Calculated properties

crystal & symmetry & method & result \\
\hline
ZnNiP4O12 & C2/c & r2SCAN+U & field gradient Vzz (Zn) 2.13 ×10²¹ V/m²; field gradient's asymmetry (Zn) 0.25; quadrupole coupling size (Zn) 6.29 MHz; highest NQR line (Zn) 1.86 MHz; field gradient Vzz (Ni) -2.31 ×10²¹ V/m²; field gradient's asymmetry (Ni) 0.28 \\
Mn$_{5}$Rh$_{3}$ & Cmmm & r²SCAN & resistivity times mean free path along worst axis 25.5 ×10⁻¹⁶ Ω m²; spin polarisation of current 18 % \\
MnPuCl$_{5}$ & C2/c & r2SCAN+U+rVV10 & formation energy -2.0 eV/atom \\
Y$_{6}$NiSe$_{5}$ & C2/m & r²SCAN & states at the Fermi level per eV per atom of its element (Y 4d) 0.42; states at the Fermi level per eV per atom of its element (Ni 3d) 0.15; states at the Fermi level per eV per atom of its element (Se 4p) 0.051 \\
La12Fe6Ge & Im-3 & r²SCAN & electrons per atom (filled shells, La 5d) 2.3; band centre from the Fermi level (filled shells, La 5d) -1.46 eV; electrons per atom (filled shells, La 4f) 0.1; band centre from the Fermi level (filled shells, La 4f) -1.12 eV; electrons per atom (filled shells, Fe 3d) 6.8; band centre from the Fermi level (filled shells, Fe 3d) -2.25 eV \\
Ti$_{5}$TaNb$_{2}$ & Cm & r²SCAN & field gradient Vzz (Ta) 14.3 ×10²¹ V/m²; field gradient's asymmetry (Ta) 0.61; quadrupole coupling size (Ta) 1100 MHz; highest NQR line (Ta) 226 MHz \\
Y$_{6}$PtAs$_{2}$Se$_{3}$ & C2/m & r²SCAN & field gradient Vzz (As) 1.31 ×10²¹ V/m²; field gradient's asymmetry (As) 0.52; quadrupole coupling size (As) 9.86 MHz; highest NQR line (As) 5.15 MHz \\
Sr$_{2}$Ag$_{4}$AlSn$_{3}$ & P$\bar{4}$m2 & r²SCAN & states at the Fermi level per eV per atom of its element (Sr 4d) 0.42; states at the Fermi level per eV per atom of its element (Ag 4d) 0.078; states at the Fermi level per eV per atom of its element (Al 3p) 0.47; states at the Fermi level per eV per atom of its element (Sn 5s) 0.039; states at the Fermi level per eV per atom of its element (Sn 5p) 0.63 \\
Cu2GaAlTe4 & I-4 & r2SCAN+rVV10 & quadrupole coupling size (Al) 0.067 MHz; highest NQR line (Al) 0.020 MHz; field gradient Vzz (Te) -22.8 ×10²¹ V/m²; field gradient's asymmetry (Te) 0.92 \\
YSc2MgAu4 & R-3m & r²SCAN & mean Bader charge (Y) 1.78 e; mean Bader charge (Sc) 1.64 e; mean Bader charge (Mg) 1.60 e; mean Bader charge (Au) -1.66 e \\
Co$_{2}$TiIn & P4/mmm & r²SCAN & interband ε2 (3 eV) 23; interband ε2 (5 eV) 12 \\
ZnVP2O7 & P-1 & r2SCAN+U shifted to the HSE06 gap & computed onset above band gap 1.27 eV; onset of direct absorption at 10 per μm 7.40 eV; direct absorption at 589 nm 0.00 per μm; efficiency of an ideal solar cell 0.5 μm thick by direct absorption 1.4 % \\
NbCo$_{3}$ & R$\bar{3}$m & r²SCAN & mean Bader basin volume (Nb) 12.2 Å³; mean Bader basin volume (Co) 11.8 Å³ \\
Rb2LiRh3F12 & R-3m & r2SCAN shifted to the HSE06 gap & refractive index at 589 nm (across c) 1.74; refractive index at 589 nm (along c) 1.67 \\
CuUI$_{6}$ & C2 & r2SCAN+rVV10 & distance to the next valence band of its spin 0.06 eV \\
SrNi3As2 & C2/m & r²SCAN & reflectance (450 nm) 40 %; reflectance (550 nm) 45 %; reflectance (633 nm) 47 %; reflectance (650 nm) 47 % \\
Y$_{2}$RuZn$_{4}$ & P4/nmm & r²SCAN & states at the Fermi level per eV per atom of its element (Y 4d) 0.15; states at the Fermi level per eV per atom of its element (Ru 4d) 0.24; states at the Fermi level per eV per atom of its element (Zn 3d) 0.003 \\
LaSe$_{2}$S & Cmcm & r2SCAN+rVV10 & formation energy -1.6 eV/atom \\
Hf$_{3}$AuC$_{2}$ & P6$_{3}$/mmc & r²SCAN & field gradient Vzz (C) 0.27 ×10²¹ V/m²; field gradient's asymmetry (C) 0.00 \\
Ti$_{11}$Co$_{4}$Pt$_{9}$ & P2/m & r²SCAN & plasma frequency 2.44 eV; rms Fermi velocity 2.34 ×10⁵ m/s; resistivity times mean free path 21.6 ×10⁻¹⁶ Ω m²; lowest plasma frequency 1.83 eV; highest plasma frequency 3.00 eV; resistivity times mean free path along best axis 15.2 ×10⁻¹⁶ Ω m² \\
YZrRhCu & F$\bar{4}$3m & r²SCAN & reflectance (450 nm) 34 %; reflectance (550 nm) 47 %; reflectance (633 nm) 49 %; reflectance (650 nm) 49 % \\
C$_{12}$H$_{15}$NOS & P$\bar{1}$ & r2SCAN+rVV10 & distance to the next valence band 0.12 eV \\
MgI$_{2}$·8H$_{2}$O & Cmce & r2SCAN+rVV10 & distance to the next valence band 0.00 eV \\
CuInSn & C2/m & r²SCAN & interband ε2 (0.5 eV) 101; interband ε2 (0.75 eV) 115; interband ε2 (1 eV) 79; interband ε2 (1.25 eV) 60; interband ε2 (1.5 eV) 47; interband ε2 (2 eV) 22 \\